First-principles data

HSE06 on r²SCAN geometries predicts that a Ga atom (bonded to 4 O; 3.70 Å from the defect) at an O vacancy (charge +2; the missing O was bonded to 2 Ga and 2 Zn; nearest metals Ga at 2.1 Å, Ga at 2.3 Å, Zn at 2.4 Å, Zn at 2.7 Å and Ga at 3.6 Å) in amorphous gallium-zinc oxide (2:1 Ga:Zn) (remark: such values missed their lab check; a learned potential made the glass) has a quadrupole coupling C_Q of ⁷¹Ga of -14.9 MHz.

LAK on r²SCAN geometries predicts that a Ga atom (bonded to 4 O; 3.31 Å from the defect) at an O vacancy holding one H (charge +1; as H on metal; the missing O was bonded to 3 Ga; nearest metals Ga at 1.7 Å, Ga at 2.1 Å, Ga at 2.3 Å, Ga at 3.3 Å and Ga at 3.3 Å) in amorphous Ga2O3 (remark: such values missed their lab check; a learned potential made the glass) has a quadrupole coupling C_Q of ⁷¹Ga of -16.5 MHz.

HSE06 on r²SCAN geometries gives a Ga atom (bonded to 4 O at 1.80 to 1.87 Å) (the higher in coupling of 2 such) in amorphous gallium-zinc oxide (5:1 Ga:Zn) (pristine, quenched model 3) (remark: such values missed their lab check; a learned potential made the glass) a quadrupole coupling C_Q of ⁷¹Ga of 19.4 MHz.

LAK on r²SCAN geometries predicts that a Ga atom (bonded to 4 O; 3.04 Å from the defect) at an O vacancy holding two H (charge +2; as one H on metal and a hydroxyl; the missing O was bonded to 1 In and 2 Ga; nearest metals Ga at 1.9 Å, In at 2.2 Å, Ga at 2.5 Å, Ga at 2.8 Å and Ga at 3.6 Å) in amorphous indium-gallium oxide (1:2 In:Ga) (remark: such values missed their lab check; a learned potential made the glass) has a quadrupole coupling C_Q of ⁷¹Ga of -16.2 MHz.

HSE06 on r²SCAN geometries gives a Ga atom (bonded to 4 O; 3.05 Å from the defect) at interstitial H (charge -1; as H on metal; nearest metals Ga at 1.9 Å, In at 1.9 Å, Ga at 3.0 Å, Ga at 3.2 Å and Ga at 3.5 Å) in amorphous indium-gallium oxide (1:5 In:Ga) (remark: such values missed their lab check; a learned potential made the glass; usually not the lowest form at this charge) a quadrupole coupling C_Q of ⁷¹Ga of -19.8 MHz.

HSE06 on r²SCAN geometries gives a Ga atom (bonded to 4 O at 1.84 to 1.90 Å) in amorphous In-Ga-Zn oxide (In:Ga:Zn = 1:4:1) (defect-free, quenched sample 3) (remark: such values missed their lab check; a learned potential made the glass) a quadrupole coupling C_Q of ⁷¹Ga of 16.7 MHz.